Calculated properties

Formula; Symmetry; Functional; Formation energy from the elements [eV/atom]
BaCaSn₂O₆; #123; DFT-PBE; -2.12
Sn₃SSe₂; #63; DFT-PBEsol; -0.44
KEu₂GaP₂; #72; PBE+U; -0.54
Ge₈S₃Se₅; #12; PET-OMat-S (machine-learned potential); -0.20